{"formula": "an As vacancy near the interface of HfO2 on In-terminated InAs(001)", "case": "8.1 Å into the InAs from interface 1, the upper cation-terminated (001) face of InAs against HfO2, at a site bonded to 4 In", "xc": "hybrid DFT (HSE06)", "remark": "one site in one model; one charge is only metastable; includes a wider rearrangement of the stack; not converged with the cell's size; this method missed its lab check; includes rebonding", "vertical level above valence band of InAs (charge -2 to -3) [eV]": 1.41, "relaxation energy after the vertical transition (charge -2 to -3) [eV]": 0.41, "vertical level above valence band of InAs (charge -3 to -2) [eV]": 0.65, "relaxation energy after the vertical transition (charge -3 to -2) [eV]": 0.35, "mass-weighted displacement ΔQ between the charge states (-2/-3) [amu^½ Å]": 18.9}